Computed values

According to DFT (r2SCAN), SnAl₃Pd₂ (Pn3̄m, #224) has a density of states within about 0.4 eV of the Fermi level of 0.337 states/eV per atom and a highest zone-centre vibration of the computed cell of 270.2 cm⁻¹.

At the MN12-SX level, CaZn2Ge2 (Fmmm) shows a density of states within about 0.4 eV of the Fermi level of 0.195 states/eV per atom.

At the r2SCAN+SOC level, Ti₂C (P3̄m1, #164) shows a density of states within about 0.4 eV of the Fermi level of 0.777 states/eV per atom.

At the DFT-PBEsol level, Sn2GeSi9 (P3m1) (+2.4% uniaxial strain along [0001], other dimensions held) shows a density of states within about 0.4 eV of the Fermi level of 0.153 states/eV per atom, an energy relative to the unstrained cell of 6.468 meV/atom and a uniaxial stress, positive in tension of 3.787 GPa.

At the DFT (r2SCAN) level, Ga₂ScZr₆N₃ (C2/m, #12) shows a density of states within about 0.4 eV of the Fermi level of 0.719 states/eV per atom.

At the DFT (r2SCAN) level, Rh3Cu6InSn2 (C2/m) (+4.5% shear strain between [010] and [100]) shows a density of states within about 0.4 eV of the Fermi level of 0.360 states/eV per atom, an energy relative to the unstrained cell of 6.137 meV/atom and a shear stress of 3.095 GPa.

According to DFT (r2SCAN), LaMo2C2 (I4/mmm) has a density of states within about 0.4 eV of the Fermi level of 0.475 states/eV per atom.

According to TPSS, Pd₂Ti₂La (Fmmm, #69) has a density of states within about 0.4 eV of the Fermi level of 1.100 states/eV per atom.